r²SCAN+rVV10 run on AlN(0001), with NH2 on three in four of the top Al atoms and NH3 on the rest, carrying the product of Mo(MeCp)(CO)2(NO) → Mo(MeCp)(CO)(NO)* + CO, reaction Mo(MeCp)(CO)(NO)* + H2 → Mo(MeCp)(CO)(NO)(H2) (which leaves the surface), 1.00 nm² of surface per supercell (remark: the polar slab has an unscreened field) finished: dTS(Mo–H) of the bond formed in the reaction = 2.19 Å, Mo–N separation at the saddle point for the bond that breaks = 3.08 Å, lower limit on the imaginary-mode wavenumber at the TS = 138 cm^-1, zero-point energy correction to the transition-state energy relative to the separated reactants = 0.10 eV